[r2SCAN+rVV10] tetragonal La₄As₃ (110) (I4/mmm, no. 139): γ_surf = 0.84 J/m²
[hybrid DFT (HSE06)] orthorhombic Cu₃O₂ (Cmmm, no. 65): calculated E_gap = 2.01 eV
[DFT (r2SCAN)] monoclinic CrAlP₂O₂N₄ (Cm, no. 8): maximum local magnetic moment = 2.37 Bohr magnetons, net magnetization = 0.00 T, energy change from FM to the most stable non-FM ordering = -116 meV per magnetic atom
[DFT (r2SCAN)] tetragonal RhLi₄H₅ (I4/m, no. 87): formation energy from the elements = -0.45 eV atom⁻¹